Calculated properties

Pd4Cu3Ga2 in P-3m1, (10-10) surface, 10.9 Å film
functional: PBEsol
electronic DOS in a window of about ±0.2 eV centered on the Fermi energy: 0.317 states/eV per atom

Mg₂Ni₃Si in R3̄m, neutral Mg antisite on the Ni site, 24-atom supercell, elemental reference states
functional: r2SCAN
formation energy: 1.7 eV